Computed values

r2SCAN+rVV10 predicts that non-crystalline S-Te-Ge (38 at.% Te and 20 at.% Ge, balance S) (remark: a learned potential made the glass; the alloy has partly unmixed) has a density d of 4.04 g cm⁻³.